First-principles data

## platinum silicide, thin (110)-oriented layer, approximately 8 Å thick, with Al on the outermost Si sites
HSE06 results
electronic DOS in a window of about ±0.2 eV centered on the Fermi energy: 0.302 states/eV per atom

## ZnNdAsO (P4/nmm, no. 129)
r2SCAN results
electronic DOS in a window of about ±0.2 eV centered on the Fermi energy: 1.648 states/eV per atom
spin polarization near the Fermi level: 94.40 %
maximum site-projected spin moment: 2.783 μB

## Rh₅V₄, thin (100)-oriented layer, thickness ≈ 8 Å, indexed as {110} in the underlying cubic cell, Ru substituted for the outermost Rh
HSE12 results
electronic DOS in a window of about ±0.2 eV centered on the Fermi energy: 0.462 states/eV per atom

## Ag₃MnS₄ (I-42m, no. 121), (100) slab, film 14.0 angstroms in thickness
PBEsol results
electronic DOS in a window of about ±0.2 eV centered on the Fermi energy: 0.255 states/eV per atom
spin polarization near the Fermi level: 90.98 %
maximum site-projected spin moment: 2.199 μB